First-principles data

In7GaP8 (F-43m) / r²SCAN+rVV10 / specific heat (300 K) 0.321 J/(g K)
SiAsS3 (C2/m), holes / r²SCAN+SOC / highest power factor normalised by the relaxation time at 300 K 13 ×10¹⁰ W/(m K² s) / highest power factor normalised by the relaxation time at 600 K 25 ×10¹⁰ W/(m K² s) / highest power factor normalised by the relaxation time at 900 K 35 ×10¹⁰ W/(m K² s)
Ba3Te2S (P-3m1), CB electrons / r²SCAN+SOC / thermoelectric power at 900 K and a carrier density of 1e+18 cm⁻³ -638 uV/K / thermoelectric power at 900 K and a carrier density of 1e+19 cm⁻³ -440 uV/K / thermoelectric power at 900 K and a carrier density of 1e+20 cm⁻³ -247 uV/K / thermoelectric power at 900 K and a carrier density of 1e+21 cm⁻³ -83 uV/K
TaNiS5 (Cmcm), T = 300 K / r²SCAN+rVV10 (remark: metallic, and in good metals electrons carry most of the heat; the lattice part leaves out scattering by electrons, so may be too high) / single-grain lattice thermal conductivity κl (a axis, 100 nm grain) 15 W/(m·K) / lattice contribution to the thermal conductivity along b within one grain of size 100 nm 0.97 W/(m·K) / c-axis lattice thermal conductivity of a single 100 nm grain 6.6 W/(m·K)
La3TiSb5 (P63/mcm) / r²SCAN+rVV10 (remark: without LO-TO splitting) / highest Γ-point phonon frequency 224 cm-1
AgBS2 (P21) / r2SCAN / average ħω_LO 25 meV
Ba2LaBiO6 (C2/m), holes / HSE06+SOC / thermoelectric power at 600 K and a carrier density of 1e+18 cm⁻³ 765 uV/K / thermoelectric power at 600 K and a carrier density of 1e+19 cm⁻³ 567 uV/K / thermoelectric power at 600 K and a carrier density of 1e+20 cm⁻³ 370 uV/K / thermoelectric power at 600 K and a carrier density of 1e+21 cm⁻³ 181 uV/K
Hf7TiO16 (P1), T = 300 K / r2SCAN / median mean free path of heat carriers 37 nm / median vg (heat carriers) 2.9 km s⁻¹ / median phonon scattering time for heat-carrying modes 10 ps